Computed values

- Ru(0001) with 1 ML of H in fcc sites, C atom (in C2H3; bonded to 2 H and C, and to Ru of the surface) of reacted C2H2 (turned into C2H3 (with H from the slab, on Ru)), coverage 0.99 per nm²: r2SCAN+rVV10 (remark: other products may be lower) shortest bond length C-H 1.08 Å, longest bond length C-H 1.09 Å, bond length C-C 1.40 Å, bond length C-Ru (to the surface) 2.30 Å, height above the adsorbate-free surface's top heavy atom 2.4 Å
- clean (110) surface of molybdenum, C atom (bonded to 3 H and C; C-C 1.50 Å) of intact adsorbed acetone, coverage 0.89 per nm²: r2SCAN+rVV10 shortest bond length C-H 1.09 Å, longest bond length C-H 1.11 Å, height above the adsorbate-free surface's top heavy atom 2.8 Å
- bare a-InGaZnO4 surface, C atom (bonded to 3 H and N; one of 6 alike) of intact adsorbed ZrCp(NMe2)3, coverage 0.86 per nm²: r2SCAN+rVV10 (remark: one small patch, and a learned potential made the glass; at best metastable, as a reacted form is lower) shortest bond length C-H 1.08 Å, longest bond length C-H 1.10 Å, bond length C-N 1.48 Å, height above the adsorbate-free surface's top heavy atom 1.1 Å